When one C atom captured by the Co monovacancy in cobalt monoaluminide in #221 (C adjacent to 1 Co and 4 Al, including the cost of creating the vacancy, diamond as C source, elemental reservoir for the removed Co) is calculated with r²SCAN (remark: not checked against measurements; run without spin, though r2SCAN would give the crystal moments), the solution energy (without zero-point energy) is 4.40 eV.